DFT results

Formula & System & Theory & Remark & Result \\
\hline
bare ($\bar{1}$11)-oriented monoclinic HfO$_{2}$ surface & one impact of a neutral 50 eV Ar atom, 55° off-normal incidence, trajectory 1.49 Å from O 0.6 Å beneath the top and 0.70 Å from Hf 0.9 Å beneath the top, 0 K substrate, depths referenced to the uppermost host atom, positive downward, negative above it & r2SCAN molecular dynamics & one trajectory, not a mean & potential energy change at 105.8 fs 19.47 eV; potential energy change at 147.7 fs 17.22 eV; potential energy change at 314.3 fs 13.08 eV \\
H-modified W(110) (7.1 H nm⁻² added to the bare surface) & recoil ejection of WH from the surface, recoil of 11.43 eV along the outward normal given to the entire WH group with the ligands it shares with neighbours, 10 W–W, 2 W–H and 2 H–W surface bonds, W 1.07 Å beneath the top atom, cell area 0.85 nm², 0 K, one trajectory & r2SCAN molecular dynamics & - & potential energy change at 167.08 fs 9.87 eV; potential energy change at 215.22 fs 9.93 eV; potential energy change at 267.94 fs 10.06 eV \\
Si0.5Ge0.5(100)-(2×1), with one H on each dimer atom & recoil ejection of GeH from the surface, kick 50° from the outward normal at a random open azimuth to the group GeH as a whole, which has 2 Ge-Ge and 1 Ge-Si bonds to the surface and whose Ge lies 1.45 Å below the highest atom, 1.22 nm² cell at 0 K, one trajectory after a recoil of 9.039 eV & r2SCAN molecular dynamics & - & potential energy change at 18.22 fs 1.87 eV; potential energy change at 35.04 fs 3.73 eV; potential energy change at 57.9 fs 4.51 eV; potential energy change at 86.99 fs 5.77 eV; potential energy change at 119.75 fs 5.93 eV; potential energy change at 160.01 fs 5.87 eV \\
α-quartz SiO$_{2}$(0001) bearing 9.7 nm⁻² geminal silanols, OH-to-Cl exchanged at 9.7 nm⁻² & one impact of a neutral 25 eV Ar atom, perpendicular incidence, target point 0.1 Å from the highest Si, line 1.31 Å from Cl lying 1.5 Å above the top and 0.10 Å from Si lying at the top, substrate at 0 K, depth zero at the host's highest atom and negative above it & r2SCAN molecular dynamics & one trajectory, not a mean & potential energy change at 517.2 fs 4.91 eV \\
fluorinated α-Al2O3(0001), with 15.3 bridging F per nm², then modified (O replaced by 2 F: 2.2 per nm²) & recoil ejection of AlF from the surface, 13.36 eV of recoil energy imparted along the outward normal to the entire AlF moiety, attached via 4 Al–F bonds with its Al lying 1.34 Å beneath the topmost atom, 1.37 nm² simulation cell, 0 K, single run & r2SCAN molecular dynamics & - & potential energy change at 7.25 fs 1.61 eV; potential energy change at 14.82 fs 3.89 eV; potential energy change at 23.25 fs 5.79 eV; potential energy change at 35.69 fs 6.57 eV; potential energy change at 48.05 fs 7.16 eV; potential energy change at 61.67 fs 7.51 eV \\
monolayer of MoS2, then modified (added O: 5.7 per nm²) & recoil ejection of S from the surface, kick along the outward normal to the S atom, which has 2 S-Mo and 1 S-S bonds to the surface and lies 4.55 Å below the highest atom, 1.40 nm² cell at 0 K, one trajectory after a recoil of 6.802 eV & r2SCAN molecular dynamics & - & potential energy change at 96.85 fs 4.18 eV; potential energy change at 117.7 fs 4.07 eV; potential energy change at 138.7 fs 4.35 eV \\
freestanding 1L h-BN & one impact of a neutral 5 eV F atom, 0° incidence (along the surface normal), flight line 0.71 Å from B and 0.73 Å from N in the top plane, slab temperature 0 K, depth = distance below the highest host atom, negative if above & r2SCAN molecular dynamics & one trajectory, not a mean & potential energy change at 1.2 fs -0.47 eV; potential energy change at 9.6 fs -0.77 eV; potential energy change at 17.8 fs -0.72 eV; potential energy change at 27.7 fs 2.25 eV; potential energy change at 33.8 fs 0.69 eV; potential energy change at 74.4 fs 2.36 eV \\
clean TiN(100) surface & one impact of a neutral 35 eV Ar atom, normal incidence, aimed 0.1 Å from the highest Ti atom, along a line passing 0.10 Å from Ti 0.2 Å below the top and 0.10 Å from N 2.2 Å below the top, slab at 0 K, depths measured down from the host's highest atom, negative above it & r2SCAN molecular dynamics & one trajectory, not a mean & potential energy change at 1 fs -0.03 eV; potential energy change at 6 fs -0.05 eV; potential energy change at 11 fs -0.02 eV; potential energy change at 16 fs 0.69 eV; potential energy change at 21.2 fs 8.74 eV; potential energy change at 25.1 fs 21.49 eV \\
pristine palladium (100) surface & recoil ejection of Pd from the surface, outward impulse perpendicular to the surface on the uppermost Pd atom with 8 Pd–Pd bonds to the slab, recoil energy 5.426 eV, 0 K cell of area 1.21 nm², single simulation & r2SCAN molecular dynamics & - & potential energy change at 16.84 fs 0.44 eV; potential energy change at 35.42 fs 1.20 eV; potential energy change at 52.36 fs 1.90 eV; potential energy change at 75.34 fs 2.80 eV; potential energy change at 102.78 fs 3.63 eV; potential energy change at 130.54 fs 4.18 eV \\